cubic PrTl (Pm-3m, #221) / DFT-r2SCAN / mean Bader basin volume (Pr): 24.8 Å³ / mean Bader basin volume (Tl): 35.3 Å³
triclinic MgNiCo₅O₁₂ (P1, #1) / r²SCAN+U+rVV10 / mean Bader basin volume (Mg): 4.8 Å³ / mean Bader basin volume (Ni): 6.6 Å³ / mean Bader basin volume (Co): 6.8 Å³ / mean Bader basin volume (O): 11.6 Å³